Calculated properties

## Ca2 O4 Rh1 in Pbam
DFT (r2SCAN) results
density: 4.78 g/cm³
energy above competing phases: 16 meV/atom
cohesive energy: 5.27 eV/atom
states at Fermi level: 0.20 per eV per atom